ordered PbS₀.₂Se₀.₄Te₀.₄ in R3̄m (R3̄m chemical order, 29% hetero-pairs) was studied in PBEsol, where its mean atomic volume equals 29.7 Å^3/atom.
Within SG4, Hg₃Se₃Te₄Zn₄ in R3m ((0001) biaxial strain, ε = -2%) is found to have a theoretical bandgap energy of 0.00 eV.
S₃SeSnV in Ima2 ((001) biaxial strain, ε = -2%) was studied in PBEsol, where its longest Se–X distance (X = first-shell neighbor) equals 2.944 Å and its lattice strain Δd/d0 of the (001) planes equals 0.907 %.
AlBa₃GeSn₂ in Imm2 ([100] axis strained uniaxially by -1.5%) was studied in r2SCAN, where its mean atomic volume equals 34.8 Å^3/atom.
Within PBEsol, AgAuCu4 in C2/m (-0.5% uniaxial strain along [010]) is found to have a theoretical bandgap energy of 0.00 eV.
lanthanum yttrium arsenide (LaY₃As₄) in Cmmm was studied in r2SCAN, where its mean atomic volume equals 26.0 Å^3/atom.
Within r2SCAN, intermetallic LiZnIn₂ in R3̄m (remark: doubtful) is found to have a mean carrier speed at the Fermi energy of 9.193 10⁵ m/s.
IrSbTe in P2₁/c was studied in revTPSS, where its mean atomic volume equals 22.8 Å^3/atom.
CmO₂ in Fm3̄m (-1.5% biaxial strain in (111), no Poisson relaxation) was studied in HSE06, where its magnetic moment per atom equals 2.00 μB/atom.
Within HSE06, Zn4SeSTe2 in Aem2 is found to have a theoretical density of 5.212 g/cc, a nearest-neighbor distance averaged over all atoms of 2.452 Å, a lattice constant a of 8.286 Å, a cell length b of 8.281 Å and a unit-cell edge length c of 11.66 Å.
Within PBEsol, ordered Mg₀.₅Hg₀.₅S₀.₈₇₅Se₀.₁₂₅ in P3m1 is found to have a mh* (harmonic average over directions) of 0.289 mₑ.
intermetallic GaAl₂Bi₃ in P3m1 (constrained to the GaAl₂Sb₃ lattice) was studied in r2SCAN, where its nearest-neighbor distance averaged over all atoms equals 2.669 Å and its ⟨d⟩ from the Bi site to its 4 NNs equals 2.671 Å.
intermetallic WNi₅Al₄ in P4/mmm ((001) biaxial strain, ε = +1.5%) was studied in v2-sregTM, where its DOS near EF (about ±0.2 eV) equals 0.611 states/eV per atom.
Within LDA, Mg6SnAl in P4/mmm is found to have a c33 of 91.60 GPa, a ν (Hill average) of 0.285, a polycrystalline longitudinal sound velocity of 5.452 km s⁻¹, a transverse sound velocity vt of the polycrystalline aggregate of 2.990 km s⁻¹ and a θD^el of 361.1 K.
SrLiTeF in P4/nmm was studied in LDA (remark: doubtful), where its mh* (harmonic average over directions) equals 0.553 mₑ.
Within PBEsol, potassium strontium cadmium telluride (K₂SrCd₂Te₄) in C2/m is found to have a CBM effective mass of 0.18 mₑ.
La5YAs6 in C2/m was studied in r2SCAN, where its DOS near EF (about ±0.4 eV) equals 0.084 states/eV per atom.
Within r2SCAN, B8 AlP ((112̄0) biaxial strain, ε = -2.25%) is found to have a mean atomic volume of 15.5 Å^3/atom.
O₃SbSc in R3m was studied in PBEsol, where its CBM effective mass equals 0.59 mₑ.
intermetallic W₂MnRu₃ in P4/mmm was studied in PBEsol (remark: not the ground state), where its DOS near EF (about ±0.2 eV) equals 0.990 states/eV per atom, its DOS spin polarization near EF equals 0.88 %, its magnetocrystalline anisotropy K per atom (K > 0 for an easy axis) equals 0.026 meV per atom, its magnetocrystalline anisotropy energy density (positive for an easy axis) equals 0.305 MJ/m³ and its orbital magnetic moment of the most magnetic element equals 0.009 μ_B.
lutetium oxide (Lu₃O) in P6₃/mcm was studied in PBEsol, where its theoretical bandgap energy equals 0.00 eV.
Within r2SCAN, molybdenum phosphide (MoP) in P6₃/mmc ((0001) biaxial strain, ε = -1%) is found to have a lattice constant a of 3.198 Å, a unit-cell edge length c of 6.444 Å, a theoretical density of 7.387 g/cc, a nearest-neighbor distance averaged over all atoms of 2.450 Å, a minimum first-shell distance around Mo of 2.450 Å and a longest Mo–X distance (X = first-shell neighbor) of 2.450 Å. In experiments on unstrained MoP (hexagonal, P-6m2), the density is 7.34 g/cm³ (298 K).
Within PET-MAD-S 1.6+D3(BJ) (machine-learned potential), Ca2Al2Se5 in P-3m1 is found to have a Voigt–Reuss–Hill shear modulus of 21.09 GPa, a Young's modulus E in the Hill approximation of 53.54 GPa, a c11 of 83.24 GPa, a c12 of 29.79 GPa, a c13 of 18.58 GPa and a c33 of 56.76 GPa.
Within mBEEF, intermetallic AuAgCu₆In₄ in P3m1 is found to have a mean atomic volume of 15.8 Å^3/atom.
Zr3Co2In3 in P-62m was studied in PBEsol, where its theoretical bandgap energy equals 0.00 eV.
intermetallic Fe₃Co₄Ni₅ in P4/mmm was studied in PBEsol, where its mean atomic volume equals 10.7 Å^3/atom.
Within BEEF-vdW, As₃SSc₄ in Cmmm (constrained to the Sc₄P₃S lattice) is found to have a DOS near EF (about ±0.2 eV) of 0.232 states/eV per atom.
Within revTPSS, aluminum copper indium oxide (Al₂CuInO₅) in P3m1 is found to have a theoretical bandgap energy of 0.00 eV.
Within PET-MAD-S 1.6 (machine-learned potential), lutetium gold telluride (LuAuTe₂) in R3̄m is found to have a c11 of 100.2 GPa, a c12 of 72.94 GPa, a c13 of 56.18 GPa, a c33 of 85.47 GPa and a c44 of -7.51 GPa.
BaCu3InS4 in Ama2 was studied in PET-OMat-S (machine-learned potential), where its mean atomic volume equals 21.5 Å^3/atom.
Ge₃O₈Sr₅ in I4mm was studied in r2SCAN, where its ΔHf equals -2.23 eV per atom.
intermetallic WAl₂ in P6₄22 (under an applied pressure of 2 GPa) was studied in PBEsol, where its DOS near EF (about ±0.2 eV) equals 0.729 states/eV per atom.